Simulation summary

## α-cristobalite SiO2(101) with a surface Cl concentration of 4.9 × 10¹⁴ atoms/cm², etch step (*O)3SiCl + HF(g) + H2O(g) → (*O)2SiClF + *OH + H2O(g) (HF breaking the Si-O back bond, with H2O as the proton's relay), lateral cell size: 1.63 nm²
HSE06-D3(BJ)//r2SCAN+rVV10 results
remark: r2SCAN+rVV10 missed its lab check on barriers
activation barrier (from the adsorbed state): 1.01 eV
transition-state energy (relative to the separated reactants): 0.30 eV

## amorphous indium-gallium oxide (1:1 In:Ga), Ga atom (bonded to 4 O; 3.91 Å from the defect) at an O vacancy (charge 0; the missing O was bonded to 1 In and 2 Ga; nearest metals Ga at 1.4 Å, In at 1.9 Å, Ga at 2.2 Å, In at 3.6 Å and Ga at 3.7 Å)
r2SCAN results
remark: not checked against measurements; a learned potential made the glass; with the core hole its sign may differ
initial-state Ga 1s binding-energy shift (relative to its element's mean in the defect-free film): 0.13 eV
initial-state Ga 1s binding-energy shift (relative to the same atom without the defect): -0.10 eV

## amorphous gallium-zinc oxide (2:1 Ga:Zn), O atom (bonded to 3 Ga; 2.59 Å from the defect) at an O vacancy (charge 0; the missing O was bonded to 3 Ga; nearest metals Ga at 1.4 Å, Ga at 1.5 Å, Ga at 2.8 Å, Ga at 3.4 Å and Ga at 3.6 Å)
r2SCAN results
remark: such values missed their lab check; a learned potential made the glass; includes a lasting rearrangement of the glass
quadrupole coupling C_Q of ¹⁷O: 6.55 MHz
field-gradient asymmetry η: 0.51

## HfZrO4 (HZO) [Pc], (La_Zr–Al_Hf) defect complex, polar orthorhombic phase, Hf and Zr in alternate (001) planes, charge -2, atom: Zr with 7 O at 1.99 to 2.32 Å, 3.8 Å from the defect
r2SCAN ΔSCF results
remark: such values missed their lab check, which had only other elements
core-level Zr 3d binding-energy shift (relative to the perfect crystal): -0.57 eV
initial-state part of the Zr 3d shift (relative to the perfect crystal): -0.57 eV
final-state (screening) part of the Zr 3d shift (relative to the perfect crystal): 0.00 eV

## amorphous indium-zinc oxide (5:1 In:Zn), In atom (bonded to 6 O; 3.72 Å from the defect) at interstitial H (charge -1; as H on metal; nearest metals In at 1.7 Å, In at 1.8 Å, In at 2.7 Å, Zn at 3.4 Å and Zn at 3.6 Å)
LAK on r2SCAN geometries results
remark: such values missed their lab check, which had only other elements; a learned potential made the glass; usually not the lowest form at this charge
quadrupole coupling C_Q of ¹¹⁵In: -171 MHz

## lone Al adatom on free-standing phosphorene-like (puckered) monolayer GeSe
r2SCAN+rVV10 results
remark: the same atoms are lower as another defect; not checked against measurements
formation energy when neutral (from fcc Al): 1.73 eV

## cubic yttrium oxide, (H_i–Ge_Y) defect complex, S = 1/2 center of charge -1 and roughly C1 symmetry, on the Y site coordinated by 6 O at 2.28 Å on average
PBEsol on HSE06 geometries results
remark: this charge is never the stable one
net spin on all the Ge atoms: 0.42 electrons
net spin on all the H atoms: 0.13 electrons
net spin on all the O atoms: 0.31 electrons
net spin on all the Y atoms: 0.14 electrons

## H substituting for one Rh atom 0.7 Å beneath the stepped Rh(211) surface, H sitting off-center within the vacancy, E_f of the vacancy included
r2SCAN+rVV10 on rescaled rev-vdW-DF2 geometries results
remark: the same calculation in rev-vdW-DF2 missed its lab check on pure metals; the slab may have a lower magnetic state
substitution energy (H taken from gaseous ½ H2, Rh returned to solid Rh): 0.69 eV
segregation energy (from the like site 4.5 Å deep, negative if this site is favored): -1.10 eV